| Crystal | System | Theory | Remark | Result |
|---|---|---|---|---|
| an In vacancy near the interface of pseudomorphic In0.5Ga0.5As on InP(001) | 0.8 Å into the InP from interface 1, at a site bonded to 2 As + 2 P, Fermi level at the VBM of In0.5Ga0.5As, against tetragonal In | HSE06 | one site in one model; a hybrid's energy for a metal is a doubtful reference; not checked against measurements | E_f (q = -2) 4.49 eV; E_f (q = -3) 5.10 eV |
| reaction of W(CH3)6 with HI to form W(CH3)5I and CH4 in the gas phase | - | transition-state theory with Eckart tunneling on PW6B95-D3(BJ)//ωB97X-D3(BJ) | the same calculation in ωB97M-V missed its lab check on rates | log₁₀ of the rate coefficient in cm³ molecule⁻¹ s⁻¹ at 100 °C in the high-pressure limit -19.1; log₁₀ of the rate coefficient in cm³ molecule⁻¹ s⁻¹ at 200 °C in the high-pressure limit -18.1; log₁₀ of the rate coefficient in cm³ molecule⁻¹ s⁻¹ at 300 °C in the high-pressure limit -17.4; log₁₀ of the rate coefficient in cm³ molecule⁻¹ s⁻¹ at 400 °C in the high-pressure limit -16.9 |